First-principles data

| formula | system | theory | remark | ground-state partial charge on Co from Bader analysis [e] | atoms-in-molecules (AIM) charge on Co with the core vacancy present and its charge counted [e] | ground-state local spin moment of Co [μB] | local spin moment ms(Co) with the core hole present [μB] |
|---|---|---|---|---|---|---|---|
| uncovered (0001) face of cobalt | surface Co atom (bonded to 9 Co, and to S of the adsorbate; 0.1 Å above the adsorbate-free surface's top heavy atom; one of 3 alike) beside reacted COS (split into CO (on Co) and S (on Co)), adsorbed at a surface density of 1.19 × 10¹⁴ per cm² | r2SCAN on r2SCAN+rVV10 geometries | other products may be lower | 0.10 | -0.02 | 1.74 | 0.41 |